* Li3NiAl2O6 (space group P-1): HSE06 theoretical minimum direct energy gap 2.71 eV
* orthorhombic KCaVO₄ (space group Cmcm, #63): HSE06 theoretical minimum direct energy gap 5.29 eV, theoretical band gap with SOC 5.29 eV
* monoclinic KCuFeCl₅ (space group C2/c, #15): HSE06 theoretical minimum direct energy gap 0.94 eV
* orthorhombic Cu₂HgSnSe₄ (space group Pmn2₁, #31): HSE06 theoretical minimum direct energy gap 0.34 eV, theoretical band gap with SOC 0.27 eV, theoretical minimum vertical band gap in the presence of SOC 0.27 eV; vs measured: Cu2HgSnSe4 (tetragonal, I-42m): band gap 0.17 eV
* clinopyroxene CaFeGe₂O₆: HSE06 theoretical minimum direct energy gap 1.98 eV
* monoclinic Sr₂HoIrO₆ (space group C2/m, #12): HSE06 (remark: 4f levels left out) theoretical minimum direct energy gap 1.04 eV
* orthorhombic LiAcCd₂O₄ (space group Cmcm, #63): r²SCAN theoretical minimum direct energy gap 1.96 eV, theoretical band gap with SOC 1.92 eV
* orthorhombic MgZnZrO₄ (space group Imma, #74): HSE06 theoretical minimum direct energy gap 4.91 eV, theoretical band gap with SOC 4.91 eV